compound, system, method, remark, result
bare Co(0001), "reaction Si(nPr)(OMe)3 → C6H15O3Si* + H* (by C-H scission; Si(nPr)(OMe)3 = trimethoxy(propyl)silane), 1.47 nm² cell", r2SCAN+rVV10, -, C-H distance at the transition state (a bond that the reaction breaks) 1.62 Å; lower bound on the transition state's imaginary frequency 749 cm-1; zero-point correction to the transition-state energy (relative to the separated reactants) -0.16 eV
"Cu(100) carrying one Cl per two surface atoms in fourfold hollows, c(2×2) ordered", "reaction Ru(tmm)(CO)3 → C7H5O3Ru* + H* (by C-H scission, on the surface's metal atoms; Ru(tmm)(CO)3 = tricarbonyl(trimethylenemethane)ruthenium), simulation cell cross-section 1.01 nm²", r2SCAN+rVV10, -, C-H distance at the transition state (a bond that the reaction breaks) 1.82 Å; lower bound on the transition state's imaginary frequency 868 cm-1
"unpassivated (010)-oriented NiSi (Pnma axes, with b the smallest lattice constant)", "reaction RuCp2 → C10H9Ru* + H* (by C-H scission; RuCp2 = bis(cyclopentadienyl)ruthenium), simulation cell cross-section 1.13 nm²", r2SCAN+rVV10, crowded by its periodic images; the slab has a lower form, C-H distance at the transition state (a bond that the reaction breaks) 1.71 Å; lower bound on the transition state's imaginary frequency 820 cm-1; zero-point correction to the transition-state energy (relative to the separated reactants) -0.19 eV
clean Rh(111) surface, "reaction Ru(tmm)(CO)3 → C7H5O3Ru* + H* (by C-H scission; Ru(tmm)(CO)3 = tricarbonyl(trimethylenemethane)ruthenium), simulation cell cross-section 0.99 nm²", r2SCAN+rVV10, other bonds change too; r2SCAN+rVV10's magnetism here may be an artefact, C-H distance at the transition state (a bond that the reaction breaks) 1.59 Å; lower bound on the transition state's imaginary frequency 786 cm-1; zero-point correction to the transition-state energy (relative to the separated reactants) -0.21 eV
clean Ru(0001) surface, "reaction Hf(MeCp)2Me(OMe) → C14H19HfO* + H* (by C-H scission; Hf(MeCp)2Me(OMe) = methoxo(methyl)bis(methylcyclopentadienyl)hafnium), simulation cell cross-section 1.01 nm²", r2SCAN+rVV10, crowded by its periodic images; other bonds change too, C-H distance at the transition state (a bond that the reaction breaks) 1.51 Å; lower bound on the transition state's imaginary frequency 833 cm-1; zero-point correction to the transition-state energy (relative to the separated reactants) -0.21 eV